DFT results

formula & case & method & remark & result \\
\hline
gaseous Zr(NEtMe)2 & name: bis(ethylmethylamido)zirconium & binary-encounter-Bethe (BEB) theory on Hartree-Fock orbitals with an ωB97M-V threshold & not checked against measurements; Hartree-Fock's electronic state may differ from DFT's; a ground state's spin is unsure; spin-contaminated & maximum total ionisation cross section by electron impact 26.2 Å²; incident electron energy at maximum ionization cross section 72 eV \\
gaseous WH2 & name: tungsten dihydride & binary-encounter-Bethe (BEB) theory on Hartree-Fock orbitals with an ωB97M-V threshold & not checked against measurements; Hartree-Fock's electronic state may differ from DFT's & maximum total ionisation cross section by electron impact 7.07 Å²; incident electron energy at maximum ionization cross section 60 eV \\
gaseous SiCl(NMe2)2 & name: chlorobis(dimethylamido)silicon & binary-encounter-Bethe (BEB) theory on Hartree-Fock orbitals with an ωB97M-V threshold & not checked against measurements & maximum total ionisation cross section by electron impact 21.2 Å²; incident electron energy at maximum ionization cross section 74 eV \\
gaseous InH(NH3) & name: amminehydridoindium & binary-encounter-Bethe (BEB) theory on Hartree-Fock orbitals with an ωB97M-V threshold & not checked against measurements & maximum total ionisation cross section by electron impact 8.47 Å²; incident electron energy at maximum ionization cross section 64 eV \\
gaseous GeFI & name: fluoroiodogermylene & binary-encounter-Bethe (BEB) theory on Hartree-Fock orbitals with an ωB97M-V threshold & not checked against measurements & maximum total ionisation cross section by electron impact 9.22 Å²; incident electron energy at maximum ionization cross section 62 eV \\
gaseous ZnEt(OSiH3) & name: ethyl(siloxo)zinc & binary-encounter-Bethe (BEB) theory on Hartree-Fock orbitals with an ωB97M-V threshold & not checked against measurements & maximum total ionisation cross section by electron impact 13.2 Å²; incident electron energy at maximum ionization cross section 79 eV \\
gaseous MoCl4(OtBu) & name: (tert-butoxo)tetrachloromolybdenum & binary-encounter-Bethe (BEB) theory on Hartree-Fock orbitals with an ωB97M-V threshold & not checked against measurements; its ionization threshold is unsure; Hartree-Fock's electronic state may differ from DFT's & maximum total ionisation cross section by electron impact 26.8 Å²; incident electron energy at maximum ionization cross section 76 eV \\
gaseous BEt & name: ethylboron & binary-encounter-Bethe (BEB) theory on Hartree-Fock orbitals with an ωB97M-V threshold & not checked against measurements & maximum total ionisation cross section by electron impact 7.70 Å²; incident electron energy at maximum ionization cross section 69 eV \\
gaseous C5Me5 & name: pentamethylcyclopentadienyl radical & binary-encounter-Bethe (BEB) theory on Hartree-Fock orbitals with an ωB97M-V threshold & - & maximum total ionisation cross section by electron impact 23.9 Å² \\
gaseous TaCl2Br2 & name: dibromodichlorotantalum & binary-encounter-Bethe (BEB) theory on Hartree-Fock orbitals with an ωB97M-V threshold & not checked against measurements; Hartree-Fock's electronic state may differ from DFT's & maximum total ionisation cross section by electron impact 17.3 Å²; incident electron energy at maximum ionization cross section 68 eV \\
gaseous AuCl(CNMe) & name: chloro(methyl isocyanide)gold & binary-encounter-Bethe (BEB) theory on Hartree-Fock orbitals with an ωB97M-V threshold & not checked against measurements; Hartree-Fock's electronic state may differ from DFT's & maximum total ionisation cross section by electron impact 15.1 Å²; incident electron energy at maximum ionization cross section 76 eV \\
gaseous SnMe2Cl2 & name: dichlorodimethyltin & binary-encounter-Bethe (BEB) theory on Hartree-Fock orbitals with an ωB97M-V threshold & not checked against measurements & maximum total ionisation cross section by electron impact 15.4 Å²; incident electron energy at maximum ionization cross section 70 eV \\
gaseous GaMeI & name: iodo(methyl)gallium & binary-encounter-Bethe (BEB) theory on Hartree-Fock orbitals with an ωB97M-V threshold & not checked against measurements & maximum total ionisation cross section by electron impact 11.6 Å²; incident electron energy at maximum ionization cross section 60 eV \\
gaseous VO(OiPr)3 & name: triisopropoxooxovanadium & binary-encounter-Bethe (BEB) theory on Hartree-Fock orbitals with an ωB97M-V threshold & not checked against measurements; Hartree-Fock's electronic state may differ from DFT's & maximum total ionisation cross section by electron impact 31.1 Å²; incident electron energy at maximum ionization cross section 84 eV \\
gaseous IrMe(CO)2 & name: dicarbonyl(methyl)iridium & binary-encounter-Bethe (BEB) theory on Hartree-Fock orbitals with an ωB97M-V threshold & not checked against measurements; Hartree-Fock's electronic state may differ from DFT's & maximum total ionisation cross section by electron impact 14.0 Å²; incident electron energy at maximum ionization cross section 82 eV \\
gaseous SeEt2 & name: diethylselenium & binary-encounter-Bethe (BEB) theory on Hartree-Fock orbitals with an ωB97M-V threshold & not checked against measurements & maximum total ionisation cross section by electron impact 15.5 Å²; incident electron energy at maximum ionization cross section 68 eV \\
gaseous Y(SiH3)Cl2 & name: dichloro(silyl)yttrium & binary-encounter-Bethe (BEB) theory on Hartree-Fock orbitals with an ωB97M-V threshold & not checked against measurements; Hartree-Fock's electronic state may differ from DFT's & maximum total ionisation cross section by electron impact 15.0 Å²; incident electron energy at maximum ionization cross section 64 eV \\
gaseous In(allyl)2 & name: bis(allyl)indium & binary-encounter-Bethe (BEB) theory on Hartree-Fock orbitals with an ωB97M-V threshold & not checked against measurements & maximum total ionisation cross section by electron impact 19.6 Å²; incident electron energy at maximum ionization cross section 71 eV \\
gaseous RuEt & name: ethylruthenium & binary-encounter-Bethe (BEB) theory on Hartree-Fock orbitals with an ωB97M-V threshold & not checked against measurements; Hartree-Fock's electronic state may differ from DFT's; a species has a lower, rearranged form & maximum total ionisation cross section by electron impact 12.2 Å²; incident electron energy at maximum ionization cross section 70 eV \\
gaseous SnCl3(OtBu) & name: (tert-butoxo)trichlorotin & binary-encounter-Bethe (BEB) theory on Hartree-Fock orbitals with an ωB97M-V threshold & not checked against measurements & maximum total ionisation cross section by electron impact 23.1 Å²; incident electron energy at maximum ionization cross section 76 eV \\
gaseous WO(OH) & name: hydroxooxotungsten & binary-encounter-Bethe (BEB) theory on Hartree-Fock orbitals with an ωB97M-V threshold & not checked against measurements; Hartree-Fock's electronic state may differ from DFT's & maximum total ionisation cross section by electron impact 7.73 Å²; incident electron energy at maximum ionization cross section 84 eV \\
gaseous ZnMe(tBu) & name: (tert-butyl)(methyl)zinc & binary-encounter-Bethe (BEB) theory on Hartree-Fock orbitals with an ωB97M-V threshold & not checked against measurements & maximum total ionisation cross section by electron impact 16.8 Å²; incident electron energy at maximum ionization cross section 76 eV \\
gaseous IrCl(PF3) & name: chloro(trifluorophosphine)iridium & binary-encounter-Bethe (BEB) theory on Hartree-Fock orbitals with an ωB97M-V threshold & not checked against measurements; its ionization threshold is unsure; Hartree-Fock's electronic state may differ from DFT's & maximum total ionisation cross section by electron impact 13.3 Å²; incident electron energy at maximum ionization cross section 88 eV \\
gaseous SiH2(NH2)2 & name: diaminosilane & binary-encounter-Bethe (BEB) theory on Hartree-Fock orbitals with an ωB97M-V threshold & not checked against measurements & maximum total ionisation cross section by electron impact 8.87 Å²; incident electron energy at maximum ionization cross section 73 eV \\
gaseous 1-C6H12 & name: 1-hexene & binary-encounter-Bethe (BEB) theory on Hartree-Fock orbitals with an ωB97M-V threshold & - & maximum total ionisation cross section by electron impact 15.4 Å² \\
gaseous RuCl3 & name: ruthenium trichloride & binary-encounter-Bethe (BEB) theory on Hartree-Fock orbitals with an ωB97M-V threshold & not checked against measurements; Hartree-Fock's electronic state may differ from DFT's & maximum total ionisation cross section by electron impact 13.2 Å²; incident electron energy at maximum ionization cross section 74 eV \\
gaseous RuCl2Br & name: bromodichlororuthenium & binary-encounter-Bethe (BEB) theory on Hartree-Fock orbitals with an ωB97M-V threshold & not checked against measurements; Hartree-Fock's electronic state may differ from DFT's & maximum total ionisation cross section by electron impact 13.8 Å²; incident electron energy at maximum ionization cross section 72 eV \\
gaseous Ru(allyl)Br(CO)2 & name: (allyl)bromodicarbonylruthenium & binary-encounter-Bethe (BEB) theory on Hartree-Fock orbitals with an ωB97M-V threshold & not checked against measurements; Hartree-Fock's electronic state may differ from DFT's & maximum total ionisation cross section by electron impact 20.7 Å²; incident electron energy at maximum ionization cross section 78 eV \\
gaseous CH2Cl2 & name: dichloromethane & binary-encounter-Bethe (BEB) theory on Hartree-Fock orbitals with an ωB97M-V threshold & - & maximum total ionisation cross section by electron impact 8.90 Å² \\
gaseous As(OH) & name: hydroxoarsenic & binary-encounter-Bethe (BEB) theory on Hartree-Fock orbitals with an ωB97M-V threshold & not checked against measurements & maximum total ionisation cross section by electron impact 5.56 Å²; incident electron energy at maximum ionization cross section 68 eV \\
gaseous SiF(OH) & name: fluoro(hydroxo)silicon & binary-encounter-Bethe (BEB) theory on Hartree-Fock orbitals with an ωB97M-V threshold & not checked against measurements & maximum total ionisation cross section by electron impact 5.34 Å²; incident electron energy at maximum ionization cross section 88 eV \\
gaseous AsO2Cl & name: chlorodioxoarsenic & binary-encounter-Bethe (BEB) theory on Hartree-Fock orbitals with an ωB97M-V threshold & not checked against measurements & maximum total ionisation cross section by electron impact 7.92 Å²; incident electron energy at maximum ionization cross section 87 eV \\